First-principles data

- CdI2-type hafnium(IV) sulfide, Li_Hf, in the growth that favours it most, with chemical potentials relative to the elements of -2.46 eV for Li and -5.1 eV for Hf: r²SCAN+rVV10 with HSE06 band edges (remark: not checked against measurements) formation energy with Fermi level at valence band top (charge +1) 3.13 eV, formation energy with Fermi level at valence band top (charge -1) 3.51 eV, formation energy with Fermi level at valence band top (charge -3) 4.84 eV, formation energy with Fermi level in mid gap 2.06 eV
- gas-phase ligand-exchange reaction Ti(CH3)Cl3 + SiH(CH3)3 → TiH(CH3)Cl2 + SiCl(CH3)3: r²SCAN-D4//ωB97X-D3(BJ) (remark: not checked against measurements) activation enthalpy at 298 K (from separated reactants, singlet path) 96.3 kJ/mol
- O interstitial near the amorphous La2O3/amorphous SiO2 interface, 4.4 Å into the amorphous La2O3 from interface 1, bonded to 2 La + 1 Si at charge +2, bonded to 2 La + 1 Si at charge -2: HSE06 (remark: one site in one model; includes a wider rearrangement of the stack; the defect moves or rebonds away from this site; its depth differs with its charge; this method missed its lab check) effective correlation energy U (charge -1) -1.35 eV
- short-circuited Pd(111)/ZrO2(001)/Pd(111) capacitor with a polar Pca2_1 film, 8 cation planes thick, fcc Pd strained to fit the film, abrupt single-domain model, polarization counted from cubic fluorite: LDA on r²SCAN+rVV10 geometries (remark: the same calculation in HSE06 missed its lab check; the electrode is strained by up to 5.9%) electron barrier (interface that the polarization points away from) 1.84 eV, electron barrier (interface that the polarization points toward) 2.48 eV, hole barrier (interface that the polarization points away from) 1.95 eV, hole barrier (interface that the polarization points toward) 1.31 eV